First-principles data

We ran HSE06 with spin-orbit coupling on SrPd3O4 in #223 and found that its offset of the lowest direct bandgap above the fundamental bandgap (HSE06 hybrid functional with spin–orbit interaction) is 0.00 eV and its Eg(HSE06) − Eg(HSE06+SOC) is 0.08 eV.
When CuCdGaS3 in #8 is calculated with HSE06 with spin-orbit coupling, the offset of the lowest direct bandgap above the fundamental bandgap (HSE06 hybrid functional with spin–orbit interaction) is 0.00 eV and the Eg(HSE06) − Eg(HSE06+SOC) is 0.00 eV.
We ran HSE06 with spin-orbit coupling on CsBaBi in #216 and found that its offset of the lowest direct bandgap above the fundamental bandgap (HSE06 hybrid functional with spin–orbit interaction) is 0.02 eV and its Eg(HSE06) − Eg(HSE06+SOC) is 0.44 eV.
When Ag2CuSbS4 in #82 is calculated with HSE06 with spin-orbit coupling, the offset of the lowest direct bandgap above the fundamental bandgap (HSE06 hybrid functional with spin–orbit interaction) is 0.00 eV and the Eg(HSE06) − Eg(HSE06+SOC) is 0.01 eV.
We ran HSE06 with spin-orbit coupling on Ba2Ca2Sb2O in #139 and found that its offset of the lowest direct bandgap above the fundamental bandgap (HSE06 hybrid functional with spin–orbit interaction) is 0.00 eV and its Eg(HSE06) − Eg(HSE06+SOC) is 0.23 eV.
When rock-salt PbSe in Fm-3m is calculated with HSE06 with spin-orbit coupling, the offset of the lowest direct bandgap above the fundamental bandgap (HSE06 hybrid functional with spin–orbit interaction) is 0.00 eV and the Eg(HSE06) − Eg(HSE06+SOC) is 0.57 eV.
When BaGe2 in #62 is calculated with HSE06 with spin-orbit coupling, the offset of the lowest direct bandgap above the fundamental bandgap (HSE06 hybrid functional with spin–orbit interaction) is 0.11 eV and the Eg(HSE06) − Eg(HSE06+SOC) is 0.00 eV.
We ran HSE06 with spin-orbit coupling on Al2BiSb in I-42d and found that its offset of the lowest direct bandgap above the fundamental bandgap (HSE06 hybrid functional with spin–orbit interaction) is 0.00 eV, its Eg(HSE06) − Eg(HSE06+SOC) is 0.42 eV and its HSE06 band gap without SOC is 1.14 eV.
We ran HSE06 with spin-orbit coupling on Rb2SnAs2Se6 in #147 and found that its offset of the lowest direct bandgap above the fundamental bandgap (HSE06 hybrid functional with spin–orbit interaction) is 0.21 eV and its Eg(HSE06) − Eg(HSE06+SOC) is 0.01 eV.
We ran HSE06 with spin-orbit coupling on Rb3TaTe3Se in R3m and found that its offset of the lowest direct bandgap above the fundamental bandgap (HSE06 hybrid functional with spin–orbit interaction) is 0.00 eV and its Eg(HSE06) − Eg(HSE06+SOC) is 0.12 eV.
When Cu2MgIn2S5 in C2221 is calculated with HSE06 with spin-orbit coupling, the offset of the lowest direct bandgap above the fundamental bandgap (HSE06 hybrid functional with spin–orbit interaction) is 0.00 eV and the Eg(HSE06) − Eg(HSE06+SOC) is 0.01 eV.